DFT-HSE06 run on Bi2SeS2 (Pnma, no. 62) finished: calculated smallest direct gap = 1.87 eV, calculated fundamental gap including spin–orbit effects = 1.32 eV
DFT-r2SCAN run on ThCr2Si2-type LaCo2Si2(105) slab finished: WF = 3.22 eV
DFT-r2SCAN run on AgAuSe4(10-1) slab (P2_1/m, no. 11) finished: surface energy γ = 0.21 J m⁻²
r2SCAN+U run on MgMnF6 (R-3, no. 148) finished: mass density = 3.43 g cm⁻³, energy relative to the most stable decomposition products = -85 meV/atom [measured: density = 3.39 g/cm³ (LiSbF6 type, X-ray density)]
r2SCAN+rVV10 run on IrS4 (P2_1/c, no. 14) finished: compression modulus = 49 GPa
r2SCAN+rVV10 run on TiFeCoAl (F-43m) finished: rigidity modulus = 152 GPa, E = 368 GPa
DFT-HSE06 run on CaBiTaO5 (P1) finished: V/N = 13.8 Å³ per atom
DFT-r2SCAN run on Hf2Mn (Fd-3m, no. 227) finished: average formation energy E_f for a vacancy set = 1.43 eV
G₀W₀@r2SCAN run on Ga2Si2O7 (P2_1/c, no. 14) finished: calculated Eg^QP (G₀W₀) = 7.06 eV
r2SCAN, against HSE06's band edges run on 8H-SiC (P6_3mc, no. 186), Zn-on-Si substitution finished: acceptor ionization energy = 0.98 eV, ionization energy of the deepest defect level, measured from the nearer band edge = 1.13 eV
DFT-r2SCAN run on Ce2Ni3Ru3B4 (P6/mmm) finished: V/N = 12.3 Å³ per atom
DFT-r2SCAN run on Zr4Pt2C(210) slab (Fd-3m, no. 227) finished: surface energy γ = 2.24 J m⁻²
r2SCAN+rVV10 run on Er4GeTe3 (Cmmm) (remark: 4f moments left out) finished: total magnetic moment per atom = 0.00 μ_B/atom
DFT-HSE06 run on GeMo4S8 (F-43m, no. 216) finished: calculated bandgap = 0.73 eV
DFT (LDA) run on MgPtSi (Pnma, no. 62), compare: mixture finished: volume V calculated within the local density approximation (LDA) = 15.52 Å³ per atom, LDA formation energy = -0.773 eV/atom
r2SCAN+rVV10 run on BaIn4 (I4/mmm, no. 139) finished: elongation of the Wulff shape = 1.09, Wulff shape flatness = 1, surface energy weighted by Wulff facet area fractions = 0.68 J m⁻², E_f of a 5 nm nanoparticle = -0.356 eV/atom, Wadell sphericity of the Wulff polyhedron = 0.94, proportion of the equilibrium crystal habit covered by {001} faces = 1.1 %
DFT-PBEsol run on LiPt7 (Fm-3m, no. 225) finished: total magnetic moment per atom = 0.00 μ_B/atom
DFT-r2SCAN run on β-Zr(111) slab (Im-3m, no. 229) (remark: perhaps lowered by a distortion) finished: surface energy γ = 1.51 J m⁻² [measured: Zr (α (hcp), P63/mmc): mean surface energy = 1.9 J/m²]
r2SCAN+rVV10 run on Ba3La3Cu6O14 (Fmm2, no. 42) finished: elongation of the Wulff shape = 1.02, Wulff shape flatness = 1.066, largest {hkl} Wulff area fraction = 19 %, surface energy weighted by Wulff facet area fractions = 1.19 J m⁻², E_f of a 5 nm nanoparticle = -2.069 eV/atom, Wadell sphericity of the Wulff polyhedron = 0.96
DFT-HSE06 run on AlSiCN (P3m1), no spin finished: ΔEf = -0.56 eV/atom
DFT-r2SCAN run on Zr2Si (I4/mcm, no. 140), neutral Zr vacancy finished: E_vac (least electronegative species) = 4.52 eV, net magnetic moment of the vacancy supercell relative to the pristine supercell = 2.22 Bohr magnetons
r2SCAN+rVV10 run on Rb2SnSi3O9(10-10) slab (P6_3/m, no. 176) finished: electron affinity Eea calculated with a semilocal XC functional = 1.83 eV, semilocal ionization energy = 6.72 eV
DFT-HSE06 run on BiSbTe2S (R3m) finished: calculated smallest direct gap = 0.64 eV, calculated fundamental gap including spin–orbit effects = 0.00 eV
DFT-r2SCAN run on MnCoGa (P-3m1, no. 164) finished: compression modulus = 128 GPa
the study of doping limits (r2SCAN, against HSE06's band edges) run on SrNb8O14 (Pbam, no. 55) finished: n-type dopability limit below the conduction-band minimum (CBM) = -0.64 eV, p-type pinning energy relative to the VBM = -0.05 eV
DFT-r2SCAN run on Hf2S3 (C2/m, no. 12), interstitial He finished: change in total cell magnetisation on addition of one helium atom = 0.00 Bohr magnetons
r2SCAN+rVV10 run on BaP2 (P2_1/c, no. 14) finished: ΔEf = -1.02 eV/atom
HSE06, as a correction to r2SCAN+U+rVV10 run on ZnMnGeO4(001) slab (P4_322, no. 95) finished: E_vac − E_VBM (HSE06) = 5.44 eV, HSE06 electron affinity = 3.10 eV
DFT-r2SCAN run on Mn5Al (P-3m1, no. 164) finished: ΔEf = -0.12 eV/atom
DFT-r2SCAN run on TmNiIn4 (Cmcm, no. 63) finished: V/N = 21.4 Å³ per atom
r2SCAN+U run on TiSnO4 (Cmmm, no. 65) finished: total magnetic moment per atom = 0.00 μ_B/atom
the study of adsorption in HSE06+D4 (starting from r2SCAN+rVV10's structures) run on La10Se19(001) slab (P4_2/n, no. 86) finished: O adsorption energy (HSE06+D4) = 1.07 eV, S adsorption energy (HSE06+D4) = 0.12 eV, E_ads(O) − E_ads(S) (HSE06+D4) = 0.946 eV